Computed values

Calculations on ThPd5Ag2 in I4/mmm, no. 139 with r²SCAN yield a density of 11.81 g/cm³, an energy above competing phases of -15 meV/atom, a cohesive energy of 4.58 eV/atom and a states at Fermi level of 0.20 per eV per atom.
With r²SCAN, we obtain for ordered HgSn0.5Si0.5P2 in I-4, no. 82 a density of 6.00 g/cm³, an energy above competing phases of 16 meV/atom and a cohesive energy of 2.86 eV/atom.